Simulation summary

1. AlZn in P-6m2, Ag substituting for Al, 1 in 18: GGA-PBEsol lattice parameter along the a axis 2.787 Å, cell parameter along the c axis 4.592 Å, average distance from the dopant site to its 12 nearest neighbors 2.807 Å, change in cell volume per atom -0.121 %
2. LiNa3S4 in #187: GGA-PBEsol E_form -0.87 eV atom⁻¹
3. AlCo4CuSe8 in #216, As at the Se position (next to 3 Co and 1 Cu), 6.25% As substitution: DFT-LDA (remark: doubtful: the moment doesn't fit the electron count, so bands are partly filled on this k-mesh) cell spin magnetic moment 0.584 Bohr magnetons, max. atomic spin moment m_s 0.091 Bohr magnetons
4. ZrCl3 (zirconium(III) chloride) in #193: rev-vdW-DF2 (remark: doubtful) average DOS within approximately ±0.4 eV of the Fermi level 0.691 states/eV per atom
5. Ag2Sc, thin (001)-oriented layer, approximately 14 Å thick: DFT-LDA average DOS within approximately ±0.2 eV of the Fermi level 0.725 states/eV per atom
6. Fe2NiPt(110) in #47, d_slab = 6.3 Å: DFT-LDA net magnetization 1.67 μB per atom
7. Ge3SnTe4(010) in #8, d_slab = 4.2 Å: HSE06 hybrid DFT theoretical minimum vertical band gap 0.888 eV
8. AlInN4Sc2 in #25: r2SCAN meta-GGA lattice parameter along the a axis 3.147 Å, unit-cell edge length b 4.496 Å, cell parameter along the c axis 6.255 Å